At the transition-state theory on r2SCAN+rVV10 (no better than guessing on published processes) level, the initial uptake of MoO2Cl2 with no inhibitor on Co(0001) fully covered with fcc-hollow H, versus an amorphous HfO2 surface carrying 6.7 OH per square nanometre (precursor pressure at the surface 10 Pa) (remark: this method missed its lab check on sticking probabilities; first steps on ideal surfaces, not a film's selectivity; one patch of a glass that a learned potential made; the limits are for a further step that takes 1 s or no time; this approach missed its lab check on selectivity) shows a lower bound on log10 of the H/Co-to-HfO2 uptake rate ratio (250 °C) of -24.6, a lower bound on log10 of the H/Co-to-HfO2 uptake rate ratio (400 °C) of -22.7, a lower bound on log10 of the H/Co-to-HfO2 uptake rate ratio (550 °C) of -21.5, an upper bound on log10 of the H/Co-to-HfO2 uptake rate ratio (250 °C) of -12.4, an upper bound on log10 of the H/Co-to-HfO2 uptake rate ratio (400 °C) of -10.3 and an upper bound on log10 of the H/Co-to-HfO2 uptake rate ratio (550 °C) of -8.9.